First-principles data

a single V adatom on Pd(111) / transition-state theory on PBEsol (remark: the same calculation in r2SCAN+rVV10 missed its lab check on barriers; functionals disagree on its spin) / hopping rate per path in the easiest direction at 25 °C 2e+09 s⁻¹ / hopping rate per path in the easiest direction at 100 °C 9.6e+09 s⁻¹ / hopping rate per path in the easiest direction at 250 °C 5.8e+10 s⁻¹ / hopping rate per path in the easiest direction at 400 °C 1.6e+11 s⁻¹
rhombohedral LaAlO3 [R-3c], oxygen–aluminum divacancy (V_O–V_Al), charge -3, atom: O with 1 Al at 1.81 Å and 4 La at 2.40 to 2.70 Å, 2.0 Å from the defect / DFT (r2SCAN) (remark: the vacancy's electrons may be shared out unevenly) / O Bader charge q (ground state) -1.46 e / change in O Bader charge relative to the perfect crystal 0.09 e
Si(111), with one H on each top Si atom, etch step (*Si)GeI3 + H2O(g) → *SiH + GeI3(OH)(g) (H2O breaking the last Ge-Si back bond), 1.15 nm² cell / r2SCAN+rVV10 (remark: a structure isn't fully relaxed) / Ge-O distance at the transition state (a bond that the reaction forms) 2.03 Å / Si-H distance at the transition state (a bond that the reaction forms) 2.11 Å / scissile O–H bond length in the transition structure 1.03 angstrom / scissile Ge–Si bond length in the transition structure 3.79 angstrom
reaction Ni(CH2CHCH2)(Cp)* → Ni(CH2CHCH2)* + (Cp)* on Al-terminated NiAl(100) / RPBE//rev-vdW-DF2 (remark: this method puts whole depositions too far uphill) / reaction energy E_rxn, non-interacting separate adsorbates -1.40 eV
4H-SiC [P63mc], O on C's site next to Sc on Si's site, in its lowest form at each charge / hybrid DFT (HSE06) (remark: not checked against measurements) / trace of the relaxation volume tensor for q = -1, E_F at the VBM 11.1 Å³ / ΔV_rel (q = -1, E_F = E_C) 10.8 Å³ / biaxial strain coefficient of the formation energy ((001) plane, tensile strain positive) in charge state -1, Fermi energy at the valence-band maximum -172 meV/% / strain sensitivity of the defect formation energy under [100] uniaxial tensile stress, signed minimum over orientations (q = -1, Fermi level at VBM) -90 meV/% / max ∂E_form/∂ε for [100] uniaxial stress, tension positive, maximum taken over orientations, charge state q = -1, ε_F = VBM -25 meV/%
wurtzite GaN with 4.17% Cr on the cation sublattice, fully relaxed, one Ga46Cr2N48 SQS, lowest unconstrained polarization switching pathway found for 48 f.u. / DFT (PBEsol) (remark: not checked against measurements) / polarization reversal barrier 106.1 meV per formula unit
α-Al2O3 [R-3c], rhodium substituting for aluminum (Rh_Al), charge +2, spin 1, about C1 symmetry, nucleus: O with 3 Al at 1.91 to 2.08 Å and 1 Rh at 1.94 Å, 1.94 Å from the atom with the most spin / hybrid DFT (HSE06) / a_iso(¹⁷O) -2.35 MHz / ¹⁷O anisotropic hfi parameter (A∥ − a)/2 -4.21 MHz / nuclear quadrupole coupling constant of ¹⁷O -4.52 MHz / quadrupolar asymmetry parameter η_Q 0.62 / ∫(ρ↑ − ρ↓) dV over the atom's Voronoi cell 0.073 electrons / s-projected spin magnetization within the atom's PAW sphere 0.001 electrons
monoclinic HfO2, sulfur–lanthanum defect pair (S_O–La_Hf), charge 0, spin 1/2, on the O site with 3 Hf at a mean 2.08 Å, about C1 symmetry, nucleus: O with 3 Hf at 2.10 to 2.15 Å, 2.55 Å from the atom with the most spin / DD-PBE0 on HSE06 geometries (remark: this charge is never the stable one) / a_iso(¹⁷O) -10.4 MHz / ¹⁷O anisotropic hfi parameter (A∥ − a)/2 -6.77 MHz / ∫(ρ↑ − ρ↓) dV over the atom's Voronoi cell 0.041 electrons
diamond-cubic Ge, bismuth-vacancy complex (V_Ge–Bi_Ge), at the measured lattice, charge -2, spin 1/2, about Cs symmetry, nucleus: Bi with 4 Ge at 2.73 to 3.20 Å, part of the defect, 3.29 Å from the atom with the most spin / r2SCAN on HSE06 geometries (remark: probably depends on the cell's size; sensitive to the k-mesh) / ∫(ρ↑ − ρ↓) dV over the atom's Voronoi cell 0.001 electrons
amorphous In-Ga oxide (In:Ga = 3:1), 13 O atoms (those within 4 Å of the defect) at an O vacancy (charge +2; the missing O was bonded to 3 In; nearest metals In at 2.4 Å, In at 2.6 Å, In at 2.8 Å, In at 2.8 Å and Ga at 2.9 Å) / DFT (r2SCAN) (remark: not checked against measurements; a learned potential made the glass; without the cell's charged background, about 0.2 eV higher per unit of positive charge) / average initial-state O 1s core-level binding energy shift relative to the same atoms in the defect-free structure 0.13 eV
bare β-Mo2N(001), ordered monolayer of the thiol C12H26S (R-SH → RS* + ½ H2, R = dodecyl), Γ = 5.54 molecules nm⁻², 1/cell / rev-vdW-DF2 (remark: not checked against measurements; r2SCAN+rVV10's magnetism here may be an artefact) / work function of the bare surface 4.14 eV
amorphous In-Zn oxide (In:Zn = 1:5), O atom (neighbours Zn at 2.01 Å (which has 4 O), Zn at 2.01 Å (4 O), In at 2.16 Å (5 O), In at 2.27 Å (6 O)), defect-free, quenched sample 1, 1 eV broadening, energy scale calibrated to ZnO's measured peak / r2SCAN with half a core hole (remark: not checked against measurements; a learned potential made the glass) / O K-edge XAS peak cross-section (1st of 2 peaks) 1.05 Mb / absolute height of the 2nd of 2 peaks in the oxygen K-edge absorption spectrum 1.32 Mb